Cs3Y2(NH2)9 (space group R-3c)
functional: HSE06
theoretical band gap: 4.15 eV